First-principles data

Formula & Case & Theory & Remark & Breaking C-H bond distance at the TS [angstrom] & TS imaginary mode frequency with a frozen slab (absolute value) [cm^-1] & Q_ads^TS (Bader, net) [e] & ZPVE correction to the forward barrier height [eV] \\
\hline
the reaction CH3CCHCCH3* → CH3CCHCCH2* + H* on Co/Si-terminated CoSi2(110) & - & rev-vdW-DF2 & - & 1.66 & 818 & -1.59 & -0.18 \\
formation of CH₃C(CH₂)(CH₃)NH₂* and H* from (CH₃)₃CNH₂* on the Ir(111) slab with EtCp preadsorbed at a surface density of 1.9 nm⁻² & 1.61 nm² cell & rev-vdW-DF2 & - & 1.49 & 870 & 0.14 & -0.14 \\
reaction Rh(CH2CHCH2)(CO)2* → Rh(CH2CCH2)(CO)2* + H* on Si-terminated MnP-type RhSi(011) (axes b < a < c) precovered with 3.8 N(CH3)2 per nm² & 1.58 nm² cell & rev-vdW-DF2 & the barrier may be too low, as DFT didn't follow the whole path & 1.74 & 744 & -1.37 & -0.19 \\
the reaction (CH3)3CNH2* → CH3C(CH2)(CH3)NH2* + H* on Rh(111) precovered with 3.0 PF3 per nm² & 1.01 nm² cell & rev-vdW-DF2 & - & 1.56 & 930 & 0.25 & -0.15 \\
H abstraction from one dmpd ligand, Ru(dmpd)2* → Ru(CH₃C(CH)CHC(CH₂)CH₃)(dmpd)* + H*, on CO-covered Ru(0001) (7.5 nm⁻²) & 1.59 nm² cell, dmpd: 2,4-dimethylpentadienyl & rev-vdW-DF2 & - & 1.63 & 978 & 0.39 & -0.15 \\
reaction Sc(acac)3* → Sc(CH3C(O)CHC(CH2)O)(acac)2* + H* on Al/Sc-terminated Al3Sc(111) precovered with 1.5 acac per nm² & 2.03 nm² cell, acac: acetylacetonate & rev-vdW-DF2 & the barrier may be too high, as the path starts above the reactants' lowest state; the layer rearranges into a higher form than its reference, and a lower one may exist & 1.61 & 960 & -3.89 & -0.19 \\
the reaction MoCp2Cl2* → Mo(cyclo[CCHCHCHCH])CpCl2* + H* on Mo(110) precovered with 11.4 O per nm² & 1.75 nm² cell & rev-vdW-DF2 & the layer has a lower arrangement that the search missed; the layer rearranges into a higher form than its reference, and a lower one may exist & 1.50 & 947 & -0.25 & -0.16 \\
hydrogen loss from adsorbed CH₃CCHC(CH₂)O (CH₃CCHC(CH₂)O* → CH₂CCHC(CH₂)O* + H*) on the Ni/Si-terminated NiSi(010) slab with bulk axes b < a < c & - & rev-vdW-DF2 & - & 1.74 & 772 & -2.10 & -0.15 \\